[DFT-HSE06] α-quartz silica (P3221, no. 154), interstitial boron atom, net spin 1 μB at charge +2 and 0 μB at charge +1, in a metastable form at charge +1 (remark: one charge is never the lowest (negative U)): E(2+/+) - E_VBM = 3.65 eV, E_CBM - E(2+/+) = 4.17 eV